Formula	Symmetry	Case	Theory	Frequency below which heat is carried in 100 nm grains (50%) [cm-1]	Frequency below which heat is carried in 100 nm grains (90%) [cm-1]
Cs2Ge2S5	#15	T = 300 K	r2SCAN+rVV10	20	57
VUSe3	#62	T = 300 K	r2SCAN	51	143
calcium orthogermanate	#14	T = 300 K	r2SCAN	73	313
Pt2La2O7	#227	T = 600 K	r2SCAN	74	235
AlNiFrF6	#74	T = 300 K	r2SCAN+U	125	442
BaPdP2O8	#12	T = 300 K	r2SCAN	108	364
RhMnTeO6	#163	T = 600 K	r2SCAN+U	91	224
GaFeAg2O4	#164	T = 300 K	r2SCAN+U	116	265